| Compound | Symmetry | System | Functional | Computed band gap [eV] |
|---|---|---|---|---|
| NaLi2AlF6 | P42/n | - | PBE0 | 10.98 |
| ScAlSe3 | C2/m, #12 | - | HSE06 | 1.94 |
| K3P | P63/mmc | - | DD-RSH-CAM | 1.23 |
| Cs2Ag2TiTe4 | C222 | - | HSE06 | 1.57 |
| Hf3Ni2OsAl3 | P-62m, #189 | non-spin-polarized | r2SCAN | 0.00 |
| Li2Nb7O11 | P-3m1, #164 | - | r2SCAN | 0.00 |
| Cs2TiGa2As4 | P4_2/mcm, #132 | - | r2SCAN | 0.82 |
| K2SnF6 | P-3m1, #164 | - | DD-r2SCANH with spin-orbit coupling | 11.83 |